We ran r²SCAN-D4/SMD//B3LYP-D4 on the aqueous reaction Si(NH₂)₂F-N(SiH₃)₂ + H₃PO₄ + H₃O⁺ (Si–N cleavage, silicon nitride cluster model) (3 further explicit waters, etchant at 1 mol/L, its parts already together, associative path) (remark: this method missed its lab check) and found that its ΔG‡ of TS5 measured from the separated reactants (2 H transfers, 25 °C) is -65.4 kJ/mol, its relative free energy ΔG of the adduct IM5 at 25 °C (separated reactants taken as zero) is -90.4 kJ/mol, its relative free energy of TS6 (Si-N scission, 25 °C, isolated reactants = 0) is -71.9 kJ/mol and its Gibbs free energy change from the separated reactants to the product complex at 25 °C is -98.2 kJ/mol.

When H₂SO₄-promoted Si–N hydrolysis of the silicon nitride model cluster SiF₃-NHSiH₃ in water (3 further explicit waters, etchant at 1 mol/L, its parts already together, associative path) is calculated with r²SCAN-D4/SMD//B3LYP-D4 (remark: this method missed its lab check; no saddle was found, so a constrained structure stands in for it), the Gibbs energy at 25 °C of the fifth transition state, in which the silicon–nitrogen bond breaks, measured from the separate reactants is 10.4 kJ/mol.

We ran r²SCAN-D4/SMD//B3LYP-D4 on the breaking of the Si-Ge bond in a cluster model of SiGe, SiF₃-Ge(SiH₃)₃, on reaction with F⁻ in the aqueous phase (3 further explicit waters, etchant at 1 mol/L, associative path) (remark: this method missed its lab check) and found that its G_rel (TS5, H transfer, 25 °C, zero at separated reactants) is -33.9 kJ/mol and its Gibbs free energy change from the separated reactants to the product complex at 25 °C is -106.5 kJ/mol.